Q: What does r²SCAN give for Y16TiMo15O48 (space group P-1)?
A: The computed E_gap is 0.71 eV.

Task: estimate the r²SCAN result for Dy2Co2Ga (space group Immm) (remark: 4f levels left out).
Answer: computed E_gap 0.00 eV